Calculated properties

## Ti2VWSi8 in C222, -3% biaxial strain in the (001) plane
r2SCAN results
volume: 12.8 Å³ per atom